When a Ga atom (bonded to 4 O; 2.66 Å from the defect) at an O vacancy (charge +2; the missing O was bonded to 1 In, 2 Ga and 1 Zn; nearest metals In at 2.3 Å, Zn at 2.3 Å, Ga at 2.4 Å, Ga at 2.7 Å and Ga at 2.9 Å) in amorphous InGaZnO4 is calculated with HSE06 on r2SCAN geometries (remark: such values missed their lab check; a learned potential made the glass; includes a lasting rearrangement of the glass), the gallium-71 quadrupolar coupling C_Q is -16.7 MHz.